We ran DFT-r2SCAN on Re impurity at the Σ5 (310)[001] symmetric tilt grain boundary in face-centered cubic Cu (Cu substitutional site, 2.1 Å off the boundary plane, 1 solute/0.81 nm²) (remark: this method missed its lab check) and found that its solute binding energy relative to a substitutional site in bulk Cu, negative if bound is -0.24 eV.
When Sb at the Cu(111)/TiN(111) coincidence interface with Ti-terminated TiN (minimum-energy interstitial site, 1 solute atom/0.66 nm², supercell matching 4:3 surface cells, rotation θ = 30°, ε(TiN) = -2.4%, -2.4%) is calculated with DFT-r2SCAN (remark: not checked against measurements; an idealized interface, with no sites tried inside the TiN), the solute binding energy relative to a substitutional site in bulk Cu, negative if bound is 0.69 eV.
When Pd segregated to the coincidence interface between Cu(111) and Al-terminated wurtzite AlN(0001) (A = 0.72 nm² per solute, coincidence lattice of 13:9 surface meshes, azimuthal rotation 13.9°, AlN strained by -2.2% and -2.2%) is calculated with DFT-PBEsol (remark: not checked against measurements; an idealized interface, with no sites tried inside the AlN), the solute binding energy at the most stable site relative to a substitutional site in bulk Cu, negative if bound is -0.39 eV.